Computed values

Crystal & Symmetry & Case & Theory & Calculated band gap [eV] \\
\hline
Cl6Fr2GaK & Fm-3m & - & TPSSh & 4.49 \\
ClHOSr & P6_3mc & +2.25% biaxial strain parallel to (11-20), zero out-of-plane strain & HSE06 & 6.37 \\
C14H8Se2 & P2_1/c & biaxially strained by +1% in the (100) plane & GW (G0W0 from r2SCAN) & 4.20 \\
HgP4TeTl4 & R3m & - & HSE06 & 0.00 \\
ClCsO2 & Cmcm & biaxially strained by -3% in the (100) plane & r2SCAN0 & 5.30 \\
F8InNa5 & C2/m & lattice fixed to that of Ag5InF8 & HSE06 & 6.65 \\
Al5As6In2P & R3m & - & WC & 1.05 \\
Hg3S2Te & P6_3mc & - & ωB97X & 3.39 \\